According to ωB97M-V//ωB97X-D3(BJ), gaseous Ru(dmpd)⁻ (triplet, anion of: (2,4-dimethylpentadienyl)ruthenium) has an electronic energy of the S = 2 state relative to the S = 1 state of 0.40 eV.

At the transition-state theory on optB88-vdW//r2SCAN+rVV10 level, the reaction N-H* + Hf(OiPr)4 → N-Hf(OiPr)3* + iPrOH (Hf(OiPr)4 = tetraisopropoxohafnium) on AlN(0001) surface terminated by NH2 on three quarters of the top Al and by NH3 on the remaining quarter (1.00 nm² cell, gas at 10 Pa) (remark: not checked against measurements; the polar slab has an unscreened field) shows a log10 of the rate coefficient for desorption of the gaseous product in s⁻¹ at 250 °C of 13.0.

According to DFT-HSE06, a Fe interstitial defect in InSb-I (remark: a lower state may be missing; a further charge may be stable; this method missed its lab check) has a lowest stable defect charge state of 0.00 e.

At the r2SCAN+rVV10 on rescaled rev-vdW-DF2 geometries level, a substitutional silver impurity on a host site 3.9 Å below the stepped (10-15) face of ruthenium (remark: the same calculation in rev-vdW-DF2 missed its lab check on pure metals) shows an E_sub (Ag replacing Ru, solid Ag and Ru as references) of 1.75 eV.

According to rev-vdW-DF2//r2SCAN+rVV10, GaEt3 adsorbed on bare α-Al2O3(0001) (coverage 0.73 per nm², reacted: split into GaC4H10 (on Al and O) and C2H5 (on Al), 1 Ga-C bond opened) (remark: not checked against measurements; other products may be lower) has an E_ads for reactive adsorption from the gas phase (negative if exothermic) of -2.43 eV.

At the r2SCAN+rVV10 level, In-site Pd in zinc-blende InP (remark: this charge state isn't settled) shows a Bader charge on Pd for defect charge state q = +1 of 0.01 e and a Bader charge on Pd for defect charge state q = -1 of -0.01 e.

According to HSE06 on r2SCAN+rVV10 geometries, tetragonal (P42/nmc) Hf0.5Zr0.5O2 with Ca on 3.12% of the cation sites and compensating vacancies on 1.56% of the O sites (clamped to the polar phase's (001) plane at -2% biaxial strain, in its own lowest orientation, one quasi-random Zr16Hf15CaO63 cell) (remark: not checked against measurements) has a calculated energy band gap (counting any defect levels) of 5.56 eV.

At the HSE06 ΔSCF on r2SCAN+rVV10 geometries level, a Hf atom (in Cl2HHfO; bonded to O and 2 Cl, and to 3 O of the surface) of the adsorbed product of the step O-HfCl3* + H2O → O-HfCl2(OH)* + HCl (earlier: HfCl4 binds at O-H and loses Cl as HCl) on OH-terminated amorphous Ta2O5 (4.7 OH nm⁻²) (coverage 0.79 per nm²) (remark: not checked against measurements; one small patch, and a learned potential made the glass; the surface is metastable, as it has a lower form; the product may have lower forms; less sure for a transition metal in a compound) shows a Hf 4f7/2 chemical shift referenced to the hafnium atom bonded to 4 Cl in the free HfCl4 molecule of -2.53 eV.

According to r2SCAN+rVV10, antipolar orthorhombic (Pbca) HfO2 with La on 12.5% of the cation sites and Mo on 6.25% of the cation sites (stress-free, one quasi-random Hf26La4Mo2O64 cell) (remark: not checked against measurements) has a pseudocubic lattice parameter, shortest axis of 5.079 Å, an intermediate pseudocubic lattice parameter of 5.123 Å and a longest edge of the pseudocubic cell of 5.287 Å.

At the r2SCAN ΔSCF level, an O atom (neighbours Ga at 1.82 Å (which has 4 O), Zn at 1.91 Å (4 O), In at 2.27 Å (6 O); 1.47 Å from the defect) at an O vacancy (charge +2; the missing O was bonded to 1 In and 2 Ga; nearest metals Ga at 1.9 Å, Ga at 2.2 Å, In at 2.3 Å, Zn at 2.8 Å and Zn at 2.9 Å) in amorphous InGaZnO4 (remark: not checked against measurements; a learned potential made the glass; without the cell's charged background, about 0.2 eV higher per unit of positive charge) shows an O 1s core-level binding energy shift relative to the O average in the defect-free film of 0.39 eV.

At the ωB97X-D3(BJ) level, the initial complex of TaI5 with BH3 on the gas-phase ligand-exchange pathway to TaHI4 + BH2I (singlet) shows an entropy with respect to the infinitely separated reactants (298 K, 1 bar) of -116.6 J/(mol K) and a Hirshfeld fragment charge (first reactant) of 0.32 e.

At the B2GP-PLYP-D3(BJ)//ωB97X-D3(BJ) level, the gas-phase dissociative ionization e⁻ + TaCl5(thf) → TaCl4(thf) + Cl⁺ + 2 e⁻ (thf: tetrahydrofuran) (remark: not checked against measurements) shows a thermochemical threshold at 0 K of 16.70 eV.